Within r2SCAN, Zr3Mn8Si [Cm, monoclinic] is found to have an average Bader charge of Zr of 1.23 e, an average Bader charge of Mn of -0.36 e and an average Bader charge of Si of -0.77 e. Ba2Mg4AuGe3 [P-4m2] was studied in r2SCAN, where its average Bader charge of Ba equals 1.23 e, its average Bader charge of Mg equals 1.50 e, its average Bader charge of Au equals -1.50 e and its average Bader charge of Ge equals -2.31 e.